Simulation summary

Crystal & Space group & System & Theory & Remark & Result & experimental value \\
\hline
KAuS₂ & C2/m, no. 12 & gap: HSE06, wavelength: 450, thickness: 500 & r2SCAN+rVV10 & - & theoretical Kane parameter E_p for the transition across the lowest direct bandgap 0.04 eV & - \\
Ti₅B₄N₃ & P3̄m1, no. 164 & - & PBE & - & E_f -1.4 eV/atom & - \\
LuRhF₆ & R3̄, no. 148 & - & r²SCAN & without LO-TO splitting & highest Γ-point phonon frequency 615 cm⁻¹ & - \\
HgIn & P3̄m1, no. 164 & - & r2SCAN+rVV10 & - & ρ 10.48 g cm⁻³; ΔE vs. competing phases 34 meV atom⁻¹; energy of cohesion 1.69 eV/atom; DOS(E_F) 0.35 per eV per atom & - \\
TeO2 & C2/c & - & PBEsol & - & low-frequency dielectric constant 12 & TeO2 (P41212): static permittivity = 23.44 (single crystal) \\
RbK₂P & Fm3̄m, no. 225 & - & r2SCAN+rVV10 & - & atomic volume 31 Å3/atom & - \\
LiPtAs & F-43m & - & r²SCAN & - & minimum principal-axis plasma energy ħω_p,min 7.09 eV; solar absorptance α_s (flat surface) 25 %; LSPR quality factor −ε′/ε″ (λ = 633 nm) 2.83; reflectance at 633 nm 83 %; light transmittance τ_v of a layer of thickness 10 nm under daylight illumination 59 %; polarization-dependent reflectance difference (633 nm) 0 points & - \\
KSr₃SnSb & Pmc2₁, no. 26 & - & r2SCAN+rVV10 & - & E_f -0.8 eV/atom & - \\
WMo₂Se₆ & P6̄m2, no. 187 & - & r2SCAN+D4 & - & electron effective mass for density of states calculations 3.18 mₑ; closest approach in energy of the next band to the lowest conduction band in the vicinity of the CBM 0.01 eV; lightest principal electron mass 0.63 mₑ; effective electron mass m_n* in the direction of largest mass 4.05 mₑ; splitting between the lowest and next conduction bands at the conduction band minimum 0.01 eV; hole density-of-states effective mass 2.19 mₑ & - \\
RaPt & Pm-3m & - & PBE & - & magnetization M 0.0 μB per atom & - \\
palladium cobaltate delafossite & - & - & r²SCAN & - & atomic volume 10 Å3/atom & - \\
Li₂BiSbO₆ & R3, no. 146 & - & r²SCAN & - & magnetization M 0.0 μB per atom & - \\
PbHg₂I₆ & P1, no. 1 & - & r2SCAN+rVV10 & - & E_f -0.4 eV/atom & - \\
PdTiS2 & P3m1 & - & r2SCAN+rVV10 & - & magnetization M 0.0 μB per atom & - \\
KHg₂ & P6₃/mmc, no. 194 & - & PBEsol & - & ρ 8.53 g cm⁻³; DOS(E_F) 0.48 per eV per atom & KHg2 (α, KHg2 type, orthorhombic, Imma): density = 7.95 g/cm³ \\
RhAsTe & P2₁3, no. 198 & - & HSE06 & - & theoretical E_g^dir 1.38 eV & - \\
wollastonite (calcium metasilicate) & P1̄, no. 2 & - & HSE06 & - & theoretical bandgap 6.7 eV & - \\
strontium indate (SrIn₂O₄) & Fd3̄m, no. 227 & - & HSE06 & - & E_f -2.0 eV/atom & - \\
TaSeS & Pm, no. 6 & - & r²SCAN & - & ρ 7.34 g cm⁻³; ΔE vs. competing phases -1 meV atom⁻¹; energy of cohesion 5.55 eV/atom; DOS(E_F) 0.56 per eV per atom & - \\
PdBi2 & I4/mmm & - & r2SCAN+rVV10 & - & solar absorptance α_s (flat surface) 36 %; LSPR quality factor −ε′/ε″ (λ = 800 nm) 0.00 & - \\
Cs₂PtTe₂ & Immm, no. 71 & - & r²SCAN & - & ε_∞ (r2SCAN) 6.21 & - \\
Li₃AlCl₆ & R3, no. 146 & - & LDA & - & R(58.4 nm) from TDDFT 8.7 %; R(30.4 nm) from TDDFT 0.30 %; absorption length at 58.4 nm (TDDFT) 12.5 nm; absorption length at 30.4 nm (TDDFT) 368.8 nm; ratio of the absorption depth at 30.4 nm to that at 58.4 nm 29.5 & - \\
LaOs2Si2 & I4/mmm & - & r2SCAN+rVV10 & - & E_f -0.7 eV/atom & - \\
Cs₃CuTiTe₄ & P2/c, no. 13 & temperature: 200 & Boltzmann equation in PET-OMAD, on a structure that the potential relaxed and DFT didn't & - & mean LTC at 200 K (phonon Boltzmann equation, machine-learned force field) 0.24 W m-1 K-1; phonon thermal conductivity in the direction of highest conductivity at 200 K from Boltzmann transport calculations with an ML potential 0.33 W m-1 K-1; min. principal κ_L (200 K, BTE, MLIP) 0.14 W m-1 K-1; ratio of κ_L along the most conductive direction to that along the least conductive at 200 K (Boltzmann transport, ML interatomic potential) 2.39; direction-averaged LTC in the isotopically pure limit at 200 K (MLP-based phonon BTE) 0.25 W m-1 K-1; MLIP-BTE average phonon linewidth normalized by frequency at 200 K 5.3 % & - \\